hybrid DFT (HSE06) run on wurtzite GaN in P63mc, Ca on Ga's site next to Mn on Ga's site, charge -1, spin 2, about Cs symmetry, nucleus: Ga with 4 N at 1.94 to 1.95 Å, 3.12 Å from the atom with the most spin, mean of 2 alike (remark: the isotropic part lacks core polarization) finished: smallest-magnitude principal value of the ⁶⁹Ga hyperfine tensor = 8.21 MHz, ⁶⁹Ga A-tensor eigenvalue of intermediate magnitude = 8.47 MHz, ⁶⁹Ga A-tensor eigenvalue of largest magnitude = 10.4 MHz